DFT results

Calculations on a surface Ti atom (bonded to 5 O, and to O of the adsorbate; 1.5 Å below the adsorbate-free surface's top heavy atom) beside the adsorbed product of the step O-H* + Ti(OEt)4 → O-Ti(OEt)3* + EtOH on hydroxylated anatase TiO2(001), with 4.7 terminal OH per nm² (coverage 0.78 per nm²) with PBEsol ΔSCF on r2SCAN+rVV10 geometries (remark: its lab check passed, but had no case like this; the real surface's full reconstruction is left out; its calibration, in a metal, may not carry over; the product may have lower forms; less sure for a transition metal in a compound) yield a core-level Ti 2p3/2 binding energy (from the vacuum level of the adsorbate-free surface, calibrated to one measured line) of 462.89 eV. Calculations on a surface Ti atom (bonded to 5 N, and to O of the adsorbate; 0.1 Å above the adsorbate-free surface's top heavy atom) beside reacted SOCl2 (split into OS (on Ti) and 2 × Cl (on Ti)) on bare TiN(100) surface (areal coverage of 0.86 per square nanometer) with PBEsol ΔSCF on r2SCAN+rVV10 geometries (remark: its lab check passed, but had no case like this; its calibration, in a metal, may not carry over; other products may be lower) yield a core-level Ti 2p3/2 binding energy (from the Fermi level, calibrated to one measured line) of 455.26 eV.